Computed values

tetragonal Mo2MnB2(211) slab in P4/mbm by r²SCAN+rVV10 => work function Φ 4.48 eV
Cs2TlNiCl6 in P4/mmm by r²SCAN+rVV10 => heat of formation -1.61 eV atom⁻¹
SnIrO4 in P2/m by r²SCAN+rVV10 (remark: the magnetic order is undecided) => magnetic moment 0.00 Bohr magnetons per atom
monoclinic NiFe3O5F in P2 by r²SCAN+U => heat of formation -1.72 eV atom⁻¹
triclinic Ba2NiRuTe6 in P1 by the learned potential PET-OMATPES, at its own relaxed structure and not DFT's => V0 (MLIP-relaxed structure) 30.91 Å3/atom, MLFF-predicted E_form after MLFF relaxation -0.851 eV atom⁻¹, ML-potential decomposition energy (negative if stable, all structures relaxed with the same potential) 224 meV atom⁻¹
tetragonal Hg3BeS4 in I-42m by r²SCAN+rVV10 => magnetic moment 0.00 Bohr magnetons per atom
monoclinic Na15Zr8ClO24 in Cm by DFT-HSE06 => magnetic moment 0.00 Bohr magnetons per atom
tetragonal AlPS4(001) slab in P-42c by r²SCAN+rVV10 => surface formation energy 0.14 J m-2
hexagonal Sr2FeCrO5 in P6_3/mmc by r²SCAN+U => average volume per atom 14.6 Å3/atom
Pa2Sn4O9 in I4/m by DFT-r2SCAN => calculated band gap 2.34 eV
Sc4Mg3Ag3 in P4/nmm by DFT-r2SCAN => heat of formation -0.17 eV atom⁻¹
LaBiPdS5 in Pmc21 by r²SCAN+rVV10 => density ρ 6.06 g cm⁻³, formation energy ΔEcp relative to the most competing phases 77 meV atom⁻¹, E_coh 4.33 eV atom⁻¹, density of states at the Fermi level 0.02 per eV per atom